First-principles data

With DFT-r2SCAN, we obtain for CdHgS2 (P-4m2) (remark: without LO-TO splitting) a maximum zone-center phonon frequency (no LO-TO splitting) of 281 cm^-1.

Calculations on B5As2P3 (R3m, #160) with DFT-r2SCAN yield a static dielectric constant ε0 of 9.0.

Calculations on La3AlC (Pm-3m) with OFR2 yield a D(E) averaged from about 0.4 eV below to about 0.4 eV above EF of 0.775 states/eV per atom.

Calculations on ordered Sn1.5Si0.5Pb3 (R3m, #160) with PET-OMat-S (machine-learned potential) yield an E_f of 0.26 eV per atom.

With DFT-PBEsol, we obtain for CuCd (Pnma) a calculated E_gap of 0.00 eV.

Calculations on Y3AlN (Pm-3m, #221) with DFT-HSE06 yield a D(E) averaged from about 0.4 eV below to about 0.4 eV above EF of 0.341 states/eV per atom and a maximum phonon frequency at Γ (simulation cell) of 432.9 cm^-1.

Calculations on B4 MgS with DD-r2SCANH yield a calculated E_gap of 5.60 eV.

With DFT-PBEsol, we obtain for ScGaBi2S6 (Pm) a conduction-band effective mass of 0.44 m0.